First-principles data

an extra H atom in amorphous TiSi, in one cell, at the most stable site, with nearby atoms Ti 1.86, Ti 1.86, Ti 1.90, Ti 1.91 Å away by DFT-r2SCAN (remark: a learned potential made the glass) => vibrational frequency of H in the fixed host (lowest of three modes) 1161 cm⁻¹, vibrational frequency of H in the fixed host (middle of three modes) 1240 cm⁻¹, vibrational frequency of H in the fixed host (highest of three modes) 1400 cm⁻¹
interstitial H in the subsurface of Al-terminated Al3Ta(110), 1.4 H/nm², most stable site at a depth of 2.15–4.3 Å by rev-vdW-DF2 => vibrational frequency of H in the fixed host (lowest of three modes) 509 cm⁻¹, vibrational frequency of H in the fixed host (middle of three modes) 673 cm⁻¹, vibrational frequency of H in the fixed host (highest of three modes) 1647 cm⁻¹
one additional H atom incorporated in an amorphous Pd78Cu6Si16 matrix, most stable site in one supercell, with Pd atoms at 1.81, 1.81, 1.87 and 1.87 Å by DFT-r2SCAN (remark: a learned potential made the glass) => vibrational frequency of H in the fixed host (lowest of three modes) 640 cm⁻¹, vibrational frequency of H in the fixed host (middle of three modes) 744 cm⁻¹, vibrational frequency of H in the fixed host (highest of three modes) 924 cm⁻¹
H/Rh(110) penetration TS, H areal density 1.6 nm⁻², path endpoints: lowest-energy sites on the surface and up to 2.15 Å below it by rev-vdW-DF2 => vibrational frequency of H in the fixed host (lower of two modes across the path) 1271 cm⁻¹, vibrational frequency of H in the fixed host (higher of two modes across the path) 1473 cm⁻¹
transition state for inward diffusion of H at NiSi(111) with mixed Ni/Si termination, axes b < a < c, the most weakly bound atom of an adsorbed layer of 10.4 H atoms/nm² (8 per cell), with the others left on the surface, between its most stable site up to 2.15 Å deep and that 2.15 to 4.3 Å deep by rev-vdW-DF2 => vibrational frequency of H in the fixed host (lower of two modes across the path) 703 cm⁻¹, vibrational frequency of H in the fixed host (higher of two modes across the path) 2009 cm⁻¹
interstitial H atom beneath the Cu(111) surface, 8 H adatoms per cell (15.8 nm⁻²), the most weakly bound one moved to its preferred site between 2.15 and 4.3 Å deep while the rest remain adsorbed by rev-vdW-DF2 => vibrational frequency of H in the fixed host (lowest of three modes) 663 cm⁻¹, vibrational frequency of H in the fixed host (middle of three modes) 701 cm⁻¹, vibrational frequency of H in the fixed host (highest of three modes) 726 cm⁻¹
one additional H atom incorporated in an amorphous Ti35Si22N43 matrix, in one cell, at the most stable site, with nearby atoms Ti 1.89, Ti 1.89, N 2.61 Å away by DFT-r2SCAN (remark: a learned potential made the glass) => vibrational frequency of H in the fixed host (lowest of three modes) 586 cm⁻¹, vibrational frequency of H in the fixed host (middle of three modes) 865 cm⁻¹, vibrational frequency of H in the fixed host (highest of three modes) 1365 cm⁻¹
transition state for diffusion of H into the Si-terminated tetragonal MoSi2(112) surface, 1.2 × 10¹⁴ H atoms/cm², between the preferred subsurface site in the top 2.15 Å and the preferred site 2.15–4.3 Å deep by rev-vdW-DF2 => vibrational frequency of H in the fixed host (lower of two modes across the path) 923 cm⁻¹, vibrational frequency of H in the fixed host (higher of two modes across the path) 1712 cm⁻¹